Computed values

Crystal & Case & Functional & Remark & Result \\
\hline
subsurface F interstitial at the Si-terminated C54 TiSi₂(111) surface & axes a < b < c, 1.5 F atoms/nm², most stable site up to 2.15 Å deep & rev-vdW-DF2 & the clean surface is partly reconstructed & height of F relative to the top atomic plane of the clean surface -1.90 Å; distance from the fluorine atom to its nearest silicon neighbor 1.85 Å; distance from the fluorine atom to its nearest titanium neighbor 1.99 Å; atoms-in-molecules (AIM) charge of fluorine -0.93 e \\
substitutional F at the Mo site 1.2 Å below the Si-terminated (10-11) surface of hexagonal MoSi₂ & structural relaxation displaces fluorine from the site & rev-vdW-DF2 & metastable, as the impurity lies lower away from the site & height of F relative to the top atomic plane of the clean surface 0.31 Å; deviation of the fluorine atom from the regular lattice position 2.13 Å; distance from the fluorine atom to its nearest silicon neighbor 1.68 Å; atoms-in-molecules (AIM) charge of fluorine -0.88 e; largest atomic displacement in the host lattice 0.89 Å \\
Al/Sc-terminated Al₃Sc(111) with F in a subsurface interstitial position & weakest-bound of 4 F_ads per cell (4.6 nm⁻²) taken to its lowest-energy site with depth between 2.15 and 4.3 Å, the rest remaining F_ads & rev-vdW-DF2 & - & height of F relative to the top atomic plane of the clean surface -3.22 Å; distance from the fluorine atom to its nearest aluminum neighbor 1.96 Å; distance from the fluorine atom to its nearest scandium neighbor 2.22 Å; minimum separation between this F and the remaining F adatoms 5.51 Å; atoms-in-molecules (AIM) charge of fluorine -1.11 e \\
adsorbed F atom on NiSi(111) with mixed Ni–Si termination & axes b < a < c, 1.3 F atoms/nm², most stable site & rev-vdW-DF2 & - & height of F relative to the top atomic plane of the clean surface 1.59 Å; distance from the fluorine atom to its nearest silicon neighbor 1.63 Å; atoms-in-molecules (AIM) charge of fluorine -0.85 e \\
F in place of one Ta atom 4.2 Å below the Si-terminated TaSi2(10-12) surface & F relaxes off the site & rev-vdW-DF2 & - & height of F relative to the top atomic plane of the clean surface -3.61 Å; deviation of the fluorine atom from the regular lattice position 1.15 Å; distance from the fluorine atom to its nearest silicon neighbor 1.76 Å; atoms-in-molecules (AIM) charge of fluorine -0.93 e; largest atomic displacement in the host lattice 0.46 Å \\
subsurface interstitial F under the Mo(110) surface & 1.8 F atoms/nm², most stable site 2.15 to 4.3 Å deep & rev-vdW-DF2 & - & height of F relative to the top atomic plane of the clean surface -3.66 Å; distance from the fluorine atom to its nearest molybdenum neighbor 2.04 Å; atoms-in-molecules (AIM) charge of fluorine -0.81 e \\
Cu(110) with one Cu atom 2.5 Å below the surface replaced by F & - & rev-vdW-DF2 & - & height of F relative to the top atomic plane of the clean surface -2.82 Å; deviation of the fluorine atom from the regular lattice position 0.35 Å; distance from the fluorine atom to its nearest copper neighbor 2.24 Å; atoms-in-molecules (AIM) charge of fluorine -0.73 e; largest atomic displacement in the host lattice 0.07 Å \\
F in place of one N atom 2.1 Å below the TiN(100) surface & - & rev-vdW-DF2 & magnetic, but relaxed without spin & height of F relative to the top atomic plane of the clean surface -2.27 Å; deviation of the fluorine atom from the regular lattice position 0.13 Å; distance from the fluorine atom to its nearest titanium neighbor 2.20 Å; atoms-in-molecules (AIM) charge of fluorine -0.89 e; largest atomic displacement in the host lattice 0.43 Å \\
F in place of one Ru atom 0.7 Å below the Ru(10-10) surface & F relaxes off the site & rev-vdW-DF2 & metastable, as the impurity lies lower away from the site & height of F relative to the top atomic plane of the clean surface 0.95 Å; deviation of the fluorine atom from the regular lattice position 2.13 Å; distance from the fluorine atom to its nearest ruthenium neighbor 2.18 Å; atoms-in-molecules (AIM) charge of fluorine -0.67 e; largest atomic displacement in the host lattice 0.06 Å \\
F in place of one Ni atom 4.3 Å below the Al-terminated NiAl(100) surface & F relaxes off the site & rev-vdW-DF2 & - & height of F relative to the top atomic plane of the clean surface -3.51 Å; deviation of the fluorine atom from the regular lattice position 0.86 Å; distance from the fluorine atom to its nearest aluminum neighbor 1.93 Å; atoms-in-molecules (AIM) charge of fluorine -1.05 e; largest atomic displacement in the host lattice 0.57 Å \\